Computed values

the reaction Al(Me-amd)(CH3)2* → Al(CH3)2* + Me-amd* on Al-terminated NiAl(100), Me-amd: N,N'-dimethylacetamidinate / optB88-vdW//rev-vdW-DF2 (remark: the same calculation in rev-vdW-DF2 missed its lab check; the barrier may be far too high, as the path may not begin at the reactant's lowest pose) / reaction barrier measured from the adsorbed reactant: 0.70 eV / transition-state energy relative to the gas-phase reactant: -2.47 eV
C interstitial near the nitrided SiO2/4H-SiC interface on the polar faces, 5.9 Å into the 4H-SiC from interface 1, the Si face, (0001), of 4H-SiC against nitrided SiO2, bonded to 1 C + 2 Si at charge +2, bonded to 1 C + 3 Si at charge -2 / HISS (remark: one site in one model; its rebonding leaves an atom further out short of a bond; the same calculation in HSE06 missed its lab check) / thermodynamic transition level ε(0/-1) relative to the 4H-SiC valence band maximum: 2.82 eV / thermodynamic transition level ε(-1/-2) relative to the 4H-SiC valence band maximum: 2.97 eV
Pd monomer at a close-packed step on Ag(100) / transition-state theory on RPBE with r2SCAN+rVV10's prefactor (remark: the same calculation in r2SCAN+rVV10 missed its lab check on barriers) / per-path rate constant for interlayer hopping down the step at 25 °C: 0.0030 s⁻¹ / per-path rate constant for interlayer hopping down the step at 100 °C: 3.1 s⁻¹ / per-path rate constant for interlayer hopping down the step at 250 °C: 8600 s⁻¹ / per-path rate constant for interlayer hopping down the step at 400 °C: 700000 s⁻¹
4H-SiC, interstitial Cl atom (Cl_i), 4H, q = +1, n_def = 1×10²⁰ cm⁻³, without phonon-carrier scattering, isotropic average / HSE06 (partly with r2SCAN force constants) + T-matrix and Boltzmann transport (remark: the same calculation in r2SCAN missed its lab check on dopants that give free carriers; the defect's scattering is probably a little low) / κ_L at 200 K: 389 W m⁻¹ K⁻¹ / κ_L at 400 K: 159 W m⁻¹ K⁻¹ / κ_L at 600 K: 107 W m⁻¹ K⁻¹